First-principles data

formula  symmetry  case  functional  remark  result
GaAs (F-43m) with 6.25% of the Ga atoms replaced by Hf (1.4×10²¹ cm⁻³)  -  periodic dopants in charge state q = 0, undoped lattice parameters from r2SCAN, w/o SOC  TASK on r2SCAN geometries  not checked against measurements  magnetic moment per dopant 1 μB; magnetic moment on Hf 0.57 μB; magnetic moment on Hf's neighbors -0.10 μB
amorphous In-Ga-Zn-O (In:Ga:Zn = 3:1:1)  -  O atom (bonded to 3 In and 1 Ga; 3.33 Å from the defect) at an O vacancy (charge +2; the missing O was bonded to 4 In; nearest metals In at 2.2 Å, In at 2.4 Å, In at 2.5 Å, In at 2.8 Å and Zn at 3.3 Å)  r²SCAN  such values missed their lab check; a learned potential made the glass; includes a lasting rearrangement of the glass; the sign means little, as η is near 1  quadrupole coupling C_Q of ¹⁷O -1.90 MHz; field-gradient asymmetry η 0.98
Al(Me-amd) adsorbed on Al/Cu-terminated θ-CuAl2(101)  -  Me-amd: N,N'-dimethylacetamidinate  rev-vdW-DF2  this method missed its lab check  formation energy (against Al(s), CH4(g), NH3(g) and H2(g)) 2.70 eV
theta-alumina  -  Va(Al)-H(i) complex, spin-1 defect with charge 0, at the aluminum site surrounded by 4 oxygen atoms at an average of 1.77 Å, symmetry close to C1  r2SCAN on HSE06 geometries  -  net spin on all the Al atoms -0.04 electrons; net spin on all the H atoms 0.00 electrons; net spin on all the O atoms 2.03 electrons
monoclinic ZrO2  P21/c  As on Zr's site, net spin 0 μB at charge +1 and 1 μB at charge 0  HSE06 + one-dimensional multiphonon theory  one charge is never the lowest (negative U); one vibration describes it poorly; the host also self-traps holes; depends on where the coupling is taken; such values missed their lab check badly, and real capture can be far faster  direct multiphonon capture cross-section at 300 K (hole capture at charge 0) 2.2e-17 cm²; direct multiphonon capture cross-section at 150 K (hole capture at charge 0) 1.4e-17 cm²; direct multiphonon capture cross-section at 450 K (hole capture at charge 0) 3.8e-17 cm²; direct multiphonon capture coefficient at 300 K (hole capture at charge 0) 1.4e-10 cm³/s; activation energy of the capture cross-section near 300 K (hole capture at charge 0) 0.03 eV
gallium phosphide  -  H(i) center, net spin moment: 1 μB for charge 0, 0 μB for charge -1, metastable defect configuration for charge 0  DD-r2SCAN  one charge is never the lowest (negative U); such barriers missed their lab check, and real ones can be far lower  Marcus capture barrier (hole capture at charge -1) 0.04 eV
aqueous conversion of [Co(C2H3O2)2(H2O)4]⁺ (octahedral, singlet, ligand bound by 2 carboxyl O) to [Co(C2H3O2)2(H2O)3]⁺ (octahedral, singlet, ligand bound by 3 carboxyl O)  -  balanced by liquid water; ligand, in any protonation state: acetate  PBE0-D3(BJ)/SMD//B3LYP-D4 with no outer waters  not checked against measurements  standard Gibbs energy change at 25 °C 7.1 kJ/mol
bare GaN(10-10)  -  surface Ga atom (bonded to 3 N, and to N of the adsorbate; level with the adsorbate-free surface's top heavy atom) beside intact adsorbed pyridine, coverage 1.01 per nm²  PBEsol ΔSCF on r2SCAN+rVV10 geometries  its lab check passed, but had no case like this  core-level Ga 2p3/2 binding-energy shift (relative to the substrate's own line) 0.31 eV
amorphous In-Ga-O with In:Ga = 3:1  -  Ga atom (bonded to 5 O at 1.90 to 2.10 Å), pristine, quenched model 8  r²SCAN  such values missed their lab check; a learned potential made the glass  quadrupole coupling C_Q of ⁷¹Ga 17.5 MHz; field-gradient asymmetry η 0.28
amorphous Ga-Zn oxide (Ga:Zn = 1:1)  -  O atom (bonded to 2 Ga and 1 Zn at 1.83 to 1.90 Å) (the higher in coupling of 2 such), defect-free, quenched sample 8  HSE06 on r2SCAN geometries  such values missed their lab check; a learned potential made the glass  quadrupole coupling C_Q of ¹⁷O 6.08 MHz
the aqueous oxidation of the Ge-H bond of GeH2(GeH3)-H (a cluster model of germanium) by H2O2 with F⁻  -  3 further explicit waters, etchant at 1 mol/L, its parts already together, one-step oxidation  ωB97M-V/SMD//B3LYP-D4  this method missed its lab check  electronic energy of the reactant complex relative to the separated reactants -20.0 kJ/mol; electronic energy of the product complex relative to the separated reactants -396.7 kJ/mol
amorphous In-Ga-Zn-O (In:Ga:Zn = 1:2:1)  -  O atom (bonded to 1 In, 1 Ga and 1 Zn at 1.84 to 2.06 Å), pristine, quenched model 8  HSE06 on r2SCAN geometries  such values missed their lab check; a learned potential made the glass  quadrupole coupling C_Q of ¹⁷O 5.49 MHz
aqueous cleavage of the Ge-O bond of Ge(GeH3)(OH)2-OGeH3 (a cluster model of germanium's native oxide) by HF with H3O⁺  -  associative mechanism, 3 additional explicit waters, preformed etchant complex at 1 mol/L  ωB97M-V/C-PCM//B3LYP-D4  this method missed its lab check  Gibbs energy of the product complex relative to the separated reactants (25 °C) 3.2 kJ/mol
zinc oxide  P63mc, No. 186  B4 structure, compression ∥ [2-1-10], uniaxial stress state  GGA-PBEsol  past the first instability in r2SCAN  true compressive stress (at 14% compressive strain) 20.6 GPa; true compressive stress (at 16% compressive strain) 25.2 GPa; true compressive stress (at 18% compressive strain) 30.9 GPa; true compressive stress (at 20% compressive strain) 37.7 GPa; true compressive stress (at 22% compressive strain) 45.9 GPa; true compressive stress (at 24% compressive strain) 55.9 GPa
tetragonal rutile tin dioxide  -  Zn(Sn)-Zn(Sn) complex, -3 charge state, S = 1/2, symmetry close to Cs  DD-PBE0 on HSE06 geometries  -  net spin on all the O atoms 1.01 electrons; net spin on all the Sn atoms -0.01 electrons; net spin on all the Zn atoms 0.00 electrons
bixbyite In2O3  Ia-3  Tc on In's site, charge +1, spin 3/2, on the In site with 6 O at a mean 2.18 Å, about S6 symmetry, nucleus: In with 6 O at 2.12 to 2.22 Å, 3.84 Å from the atom with the most spin, mean of 6 alike  HSE  the isotropic part lacks core polarization  principal ¹¹⁵In hyperfine value (smallest in size) 14.0 MHz; principal ¹¹⁵In hyperfine value (middle in size) 14.1 MHz; principal ¹¹⁵In hyperfine value (largest in size) 16.2 MHz